Compound & Symmetry & Case & Method & Lattice parameter a [Å] & b lattice parameter [Å] & Length of lattice vector c [Å] & Theoretical density [g/cm^3] & Average distance from each atom to its closest neighbor [Å] & Minimum first-shell distance around Mo [Å] \\
\hline
W$_{2}$MoReS$_{8}$ & Cm & (100) in-plane biaxial strain of +1% & PBE+D3(BJ) & 24.67 & 3.176 & 5.508 & 7.156 & 2.400 & 2.408 \\